First-principles data

| Crystal | System | Theory | Remark | Result |
|---|---|---|---|---|
| amorphous WO3, OH coverage 4.1 nm⁻² (native WOx model) | reaction MoO2Br2 → MoO2Br* + Br*, in-plane cell area 1.46 nm², pressure of the gas 10 Pa | transition-state theory on HSE06-D3(BJ)//r2SCAN+rVV10 | r2SCAN+rVV10 missed its lab check on sticking probabilities; a lower path may exist; a structure isn't fully relaxed; one patch of a glass that a learned potential made; the saddle may be that of another motion; with estimated vibrations | decadic logarithm of the rate coefficient in s⁻¹ for reaction out of the adsorbed state at 250 °C 10.3 |
| Si | pair made of a substitutional C atom and a C interstitial, charge 0, spin 1, about D2d symmetry, nucleus: Si with 4 Si at 2.35 to 2.36 Å, 7.22 Å from the atom with the most spin, mean of 8 alike | PBEsol on HSE06 geometries | the isotropic part lacks core polarization | isotropic part of the ²⁹Si hyperfine tensor -3.78 MHz; anisotropic ²⁹Si hyperfine constant b (A∥ = a + 2b) -0.45 MHz |
| reaction Ti(CH3CH(CH2)CH3)CpCl2* + H* → TiCpCl2* + CH3CH(CH3)CH3* on Al-terminated γ-TiAl(110) | - | harmonic transition-state theory on r2SCAN+rVV10//rev-vdW-DF2 | the same calculation in rev-vdW-DF2 missed its lab check on barriers; the energy of spin polarization is rev-vdW-DF2's; the barrier may be far too high, as the path may not begin at the reactant's lowest pose; the slab's lower magnetic state isn't used | log10 of the site-normalized backward rate constant in s⁻¹ at unit coverages, 300 °C -7.9 |
| the reaction CO2* → CO* + O* on Co(0001) | - | harmonic transition-state theory on rev-vdW-DF2 | this method missed its lab check on barriers | log10 k_f(200 °C) in s⁻¹ 9.3; log10 k_f(300 °C) in s⁻¹ 9.6; log10 k_f(400 °C) in s⁻¹ 9.8; log10 of the site-normalized backward rate constant in s⁻¹ at unit coverages, 300 °C 0.5; reactive sticking coefficient at 300 °C (log10) -3.0 |
| an adlayer of CH3C on Si/Ti-terminated C54-TiSi2(131) (axes a < b < c) | 1.11 nm² cell | RPBE//rev-vdW-DF2 | not checked against measurements; a forced packing, past saturation | adlayer formation energy per adsorbate at 10.9/nm², with gaseous CH4 and H2 as reference states 3.28 eV |
| the reaction NH* + O* → OH* + N* on Mo/Si-terminated tetragonal MoSi2(110) | - | r2SCAN+rVV10//rev-vdW-DF2 | not checked against measurements | reaction energy for separately adsorbed reactants and products 0.47 eV |
| α-cristobalite SiO2(101) with 4.9 single silanols per nm² | etch step (*CH2)(*O)2SiF + H2O(g) → (*O)2SiF(OH) + *CH3 (H2O breaking the Si-C back bond; CH2 in place of one of the site's O neighbours), 1.63 nm² cell | transition-state theory on ωB97M-V//r2SCAN+rVV10 | r2SCAN+rVV10 missed its lab check on barriers | log10 of the rate per empty site in s⁻¹ for gas-phase reactant at 1 Torr crossing the barrier at 25 °C -31.8; log10 of the rate per empty site in s⁻¹ for gas-phase reactant at 1 Torr crossing the barrier at 250 °C -17.4; log10 of the rate per empty site in s⁻¹ for gas-phase reactant at 1 Torr crossing the barrier at 600 °C -9.6; log10(k/s⁻¹) from the adsorbed state at 25 °C -29.1; log10(k/s⁻¹) from the adsorbed state at 250 °C -11.3; log10(k/s⁻¹) from the adsorbed state at 600 °C -1.9 |
| amorphous In-Ga mixed oxide with a molar In-to-Ga ratio of 1:1 | In atom (bonded to 6 O; 3.80 Å from the defect) at an O vacancy holding one H (charge +1; as H on metal; the missing O was bonded to 3 In and 1 Ga; nearest metals Ga at 1.8 Å, In at 2.3 Å, In at 2.4 Å, Ga at 3.2 Å and In at 3.3 Å) | r2SCAN | not checked against measurements; a learned potential made the glass; without the cell's charged background, about 0.2 eV higher per unit of positive charge; with the core hole its sign may differ | initial-state contribution to the In 1s binding energy shift from the average over In atoms in the defect-free film 0.21 eV; In 1s BE shift (initial state only, same atom, defective minus pristine) 0.27 eV |
| hydroxylated (-111) surface of monoclinic HfO2 with 2.3 terminal and 2.3 bridging OH groups per nm² | surface O atom (bonded to Hf, and to Zr of the adsorbate; accepting an H bond from N, accepting an H bond from O; level with the adsorbate-free surface's top heavy atom) beside reacted Zr(NMe2)4 (split into C6H18N3Zr (on Hf and O) and C2H7N (with H from the slab, with no bond to the surface)), at a coverage of 0.76/nm² | r2SCAN on r2SCAN+rVV10 geometries | other products may be lower | Bader effective charge of oxygen in the ground state -1.26 e; QTAIM charge of O in the presence of the core hole, including the hole's charge -0.78 e |
| CH3NH(ads) → CH2NH(ads) + H(ads) on the Ru(10-15) surface | - | optB88-vdW//rev-vdW-DF2 | not checked against measurements | reaction energy for separately adsorbed reactants and products -0.10 eV |
| free-standing (101)-oriented anatase TiO2 film (I41/amd, 4 cation layers thick) | relaxed in-plane lattice parameters, as-cut surface areas, clean surfaces | HSE06 on r2SCAN+rVV10 geometries | not checked against measurements; these methods wrongly put other TiO2 phases below rutile | excess energy over the rutile-type (P42/mnm) bulk crystal 79.2 meV per cation; ΔE_bulk of the parent crystal vs. rutile (P42/mnm) -91.7 meV per cation |
| bare Cu(111) | reaction SiMe2(nBu)(NMe2) → SiMe2(nBu)* + NMe2* (SiMe2(nBu)(NMe2) = butyl(dimethylamino)dimethylsilane), 1.48 nm² cell | r2SCAN+rVV10 | this method missed its lab check on barriers | activation barrier from the adsorbed state 1.90 eV; apparent barrier (transition state vs. separated reactants) 0.59 eV |